First-principles data

Crystal  Case  Functional  Remark  Result
F on O's site in amorphous In-Ga-Zn oxide (In:Ga:Zn = 3:2:1)  mean over 3 sites with 2 In + 1 Ga + 1 Zn around the replaced O  HSE06  a learned potential made the glass; not checked against measurements; some of its traps are shallow in r2SCAN, and may ionise in a larger cell  (+/−) level's depth below the conduction band minimum -0.98 eV
Ga-As bond breaking by OH⁻(aq) in GaAs modeled as a GaCl$_{2}$(H$_{2}$O)-AsH$_{2}$ cluster  hydrolysis reaction, 3 additional explicit waters, etchant concentration 1 mol/L  r2SCAN-D4/SMD//B3LYP-D4  this method missed its lab check; the change with temperature is unreliable; the metal has fewer neighbors than in many solids, so may react far more easily than its film; the metal may hold too few waters; ωB97M-V's barriers on metals are below measured ones  common logarithm of the transition-state theory (TST) rate per bond per second in 1 molar etchant at 80 °C -2.4
reaction MoO(PhEt)* → Mo(PhEt)* + O* on Mo(110)  PhEt: ethylbenzene  RPBE//rev-vdW-DF2  this method puts whole depositions too far uphill  ΔE of reaction with adsorbates at infinite separation -0.27 eV
amorphous In-Ga-Zn oxide (In:Ga:Zn = 3:1:1)  O atom (bonded to 2 In and 1 Ga at 1.83 to 2.12 Å), defect-free, quenched sample 2  r2SCAN  such values missed their lab check; a learned potential made the glass  ¹⁷O NMR quadrupolar coupling parameter C_Q 5.75 MHz; quadrupole asymmetry parameter η 0.36